{"compound": "Fe₇O₁₇Sr₄V₂", "space_group": "C2", "method": "PBE+U", "cell parameter a [angstrom]": 10.82, "length of lattice vector b [angstrom]": 6.184, "c lattice constant [angstrom]": 11.82, "β (conventional cell) [°]": 98.70}